Calculated properties

According to r²SCAN, beryllium diphosphide (space group P4_12_12, No. 92) (at T = 600 K) has a lattice thermal conductivity of 25 W/(m K), an isotopically pure lattice thermal conductivity of 25 W/(m K), a lattice thermal conductivity in 100 nm grains of 11 W/(m K), a lattice thermal diffusivity of 11 mm²/s, an isochoric heat capacity of 2.32 MJ/(m³ K) and a heat capacity weighted anharmonic linewidth percent of frequency of 0.80.